Simulation summary

| crystal | symmetry | case | theory | remark | result |
|---|---|---|---|---|---|
| monoclinic HfO2 | P21/c, no. 14 | Al-on-Hf substitution, charge +1, spin 1, about C1 symmetry, nucleus: O with 1 Al at 2.10 Å and 2 Hf at 2.25 to 2.36 Å, with the most spin | r²SCAN on HSE06 geometries | a lower, rearranged state exists; in a test radical the isotropic part was over 25% off the all-electron value | ¹⁷O isotropic hyperfine coupling constant -49.7 MHz; uniaxial hyperfine constant b of the oxygen-17 nucleus (A∥ = a + 2b) -56.3 MHz |
| α-quartz SiO2 | P3221, no. 154 | F-F pair (F(O)–F(O)), charge -1, spin 1/2, about C1 symmetry, nucleus: O with 2 Si at 1.58 to 1.70 Å, 1.7 Å from the atom with the most spin | PBEsol on HSE06 geometries | this charge is never the stable one | ¹⁷O isotropic hyperfine coupling constant -93.9 MHz; uniaxial hyperfine constant b of the oxygen-17 nucleus (A∥ = a + 2b) -6.38 MHz; e²qQ/h for ¹⁷O -5.08 MHz; Voronoi spin population of the atom 0.059 electrons |
| Si2N2O | Cmc21 | B on Si's site, charge 0, spin 1/2, about C1 symmetry, nucleus: O with 2 Si at 1.61 to 1.64 Å, 2.73 Å from the atom with the most spin | DD-PBE0 on HSE06 geometries | - | ¹⁷O isotropic hyperfine coupling constant -1.02 MHz; uniaxial hyperfine constant b of the oxygen-17 nucleus (A∥ = a + 2b) -3.39 MHz; e²qQ/h for ¹⁷O -5.48 MHz; Voronoi spin population of the atom 0.016 electrons |
| corundum (Al2O3) | - | Sb-on-Al substitution, charge +1, spin 1/2, about C3 symmetry, nucleus: O with 3 Al at 1.89 to 2.03 Å and 1 Sb at 2.11 Å, 2.11 Å from the atom with the most spin, mean of 3 alike | r²SCAN on HSE06 geometries | this charge is never the stable one; in a test radical the isotropic part was over 25% off the all-electron value | ¹⁷O isotropic hyperfine coupling constant -30.5 MHz; uniaxial hyperfine constant b of the oxygen-17 nucleus (A∥ = a + 2b) -7.74 MHz |
| InGaZnO4 | P2/m, no. 10 | Zn-H pair (Zn(Ga)–H(i)), Ga and Zn ordered in rows, charge +1, spin 1/2, about C1 symmetry, nucleus: O with 1 Zn at 1.97 Å and 3 In at 2.17 to 2.19 Å, 2.88 Å from the atom with the most spin | r²SCAN on HSE06 geometries | in a test radical the isotropic part was over 25% off the all-electron value | ¹⁷O isotropic hyperfine coupling constant -10.2 MHz; uniaxial hyperfine constant b of the oxygen-17 nucleus (A∥ = a + 2b) -12.1 MHz |
| HfZrO4 | Pc, no. 7 | Cu-on-Hf substitution, polar orthorhombic phase, Hf and Zr in alternate (001) planes, charge +2, spin 3/2, about C1 symmetry, nucleus: O with 1 Zr at 2.22 Å, 1 Hf at 2.25 Å and 1 O at 2.50 Å, with the most spin | r²SCAN on HSE06 geometries | a lower, rearranged state exists; in a test radical the isotropic part was over 25% off the all-electron value | ¹⁷O isotropic hyperfine coupling constant -35.2 MHz; uniaxial hyperfine constant b of the oxygen-17 nucleus (A∥ = a + 2b) -41.3 MHz |
| monoclinic ZrO2 | P21/c, no. 14 | Zr self-interstitial, charge +1, spin 1/2, about C1 symmetry, nucleus: O with 5 Zr at 2.16 to 2.44 Å and 1 O at 2.45 Å, 2.44 Å from the atom with the most spin | r²SCAN on HSE06 geometries | in a test radical the isotropic part was over 25% off the all-electron value | ¹⁷O isotropic hyperfine coupling constant -10.8 MHz; uniaxial hyperfine constant b of the oxygen-17 nucleus (A∥ = a + 2b) -1.04 MHz |
| rutile (TiO2) | - | O-site vacancy, charge 0, spin 1, about C1 symmetry, nucleus: O with 3 Ti at 1.87 to 2.03 Å, 2.03 Å from the atom with the most spin, the higher in isotropic coupling's size of 2 such | PBEsol on HSE06 geometries | - | ¹⁷O isotropic hyperfine coupling constant 1.86 MHz; uniaxial hyperfine constant b of the oxygen-17 nucleus (A∥ = a + 2b) -0.82 MHz; e²qQ/h for ¹⁷O 1.00 MHz; Voronoi spin population of the atom 0.009 electrons |
| ZnO | - | F-vacancy pair (F(O)–V(Zn)), charge 0, spin 1/2, about C1 symmetry, nucleus: O with 4 Zn at 1.96 to 1.99 Å, 3.02 Å from the atom with the most spin | HSE06 | - | ¹⁷O isotropic hyperfine coupling constant -3.53 MHz; uniaxial hyperfine constant b of the oxygen-17 nucleus (A∥ = a + 2b) -5.43 MHz; e²qQ/h for ¹⁷O -0.51 MHz; asymmetry parameter η 0.36; Voronoi spin population of the atom 0.029 electrons; integrated s spin density inside the atomic PAW sphere 0.001 electrons |
| MgO | - | N-on-O substitution, charge +2, spin 1/2, about C2v symmetry, nucleus: O with 6 Mg at 2.10 to 2.16 Å, 2.72 Å from the atom with the most spin, mean of 4 alike | r²SCAN on HSE06 geometries | this charge is never the stable one; in a test radical the isotropic part was over 25% off the all-electron value | ¹⁷O isotropic hyperfine coupling constant -4.54 MHz; uniaxial hyperfine constant b of the oxygen-17 nucleus (A∥ = a + 2b) -5.06 MHz |
| monoclinic Ga2O3 | - | Ga self-interstitial, charge +2, spin 1/2, about Cs symmetry, nucleus: O with 3 Ga at 1.80 to 1.92 Å, 5.07 Å from the atom with the most spin, mean of 2 alike | HSE06 | this charge is never the stable one | ¹⁷O isotropic hyperfine coupling constant -3.92 MHz; uniaxial hyperfine constant b of the oxygen-17 nucleus (A∥ = a + 2b) -0.42 MHz; e²qQ/h for ¹⁷O 6.74 MHz; asymmetry parameter η 0.04; Voronoi spin population of the atom 0.002 electrons; l = 1 component of the spin population in the atom's PAW sphere 0.002 electrons |
| cubic In2O3 | - | N interstitial, charge +1, spin 1, about C1 symmetry, nucleus: O with 4 In at 2.17 to 2.23 Å, 2.72 Å from the atom with the most spin | PBEsol on HSE06 geometries | - | ¹⁷O isotropic hyperfine coupling constant -4.28 MHz; uniaxial hyperfine constant b of the oxygen-17 nucleus (A∥ = a + 2b) -2.70 MHz; Voronoi spin population of the atom 0.042 electrons |